Simulation summary

Formula, Symmetry, System, experimental value, Functional, Remark, Result
orthorhombic BaLiAs, "Cmcm, #63", -, -, r2SCAN meta-GGA, -, volume 31 Å3/atom
Ag4Si2TeSSe4, Cm, 1 + 1 superlattice, -, B3PW91, -, calculated band-gap energy 2.1 eV
hexagonal gallium monophosphide, -, -, "GaP (F-43m): shear modulus 56.5 GPa, Young's modulus 140 GPa", HSE06 hybrid DFT, -, arithmetic mean of the Voigt and Reuss shear moduli 57.09 GPa; Hill-averaged Young's modulus 141.1 GPa; elastic stiffness constant C11 172.7 GPa; elastic stiffness constant C12 55.27 GPa; elastic stiffness constant C13 36.90 GPa; elastic stiffness constant C33 196.8 GPa
cubic Ni4InSb, "F-43m, #216", -, -, WC, doubtful: it includes the strain energy of another functional's geometry, formation energy 0.0 eV per atom
orthorhombic AgAu, "Pbcm, #57", superlattice with 2/2 periodicity, -, SevenNet-l3i5 (machine-learned potential), -, volume 18 Å3/atom
tetragonal Nb2Pd, "I4/mcm, #140", -, -, r2SCAN meta-GGA, -, formation energy -0.1 eV per atom
tetragonal CdZr3, "I4/mmm, #139", -, -, r2SCAN meta-GGA, -, unit-cell edge length a 4.381 Å; unit-cell parameter c 9.225 Å; crystallographic density Dx 7.240 g cm⁻³; mean nearest-neighbor separation 3.098 Å; average distance d_avg from Cd to the 12 nearest atoms 3.153 Å
cubic FeCoRuGe, "F-43m, #216", superlattice with 1/1 periodicity, -, r2SCAN meta-GGA, -, volume 13 Å3/atom
LaNb2Si2C, P4/mmm, -, -, MACE-MPA-0 (machine-learned potential), -, volume 18 Å3/atom
monoclinic Cd3S2Se, "Cc, #9", -, -, r2SCAN meta-GGA, doubtful: two programs disagree under PBEsol, volume 27 Å3/atom
cubic TiCr2, "Fd-3m, #227", -, "TiCr2 (C14, P63/mmc): bulk modulus 159 GPa", HSE06 hybrid DFT, -, bulk modulus B 231 GPa
rhombohedral Mg2ScN, "R-3m, #166", -, -, r2SCAN+D3(BJ), -, formation energy -0.4 eV per atom